- Mg in place of Ga with additional H near the interface of amorphous SiO2 atop amorphous InGaZnO4 in model 2, 3.9 Å into the a-InGaZnO4 from interface 1: r2SCAN meta-GGA (remark: one site in one model; a metastable level in HSE06; the glass itself may hold the carrier; the same calculation in HSE06 missed its lab check) transition level above valence band of amorphous InGaZnO4 (+2/+1) 0.46 eV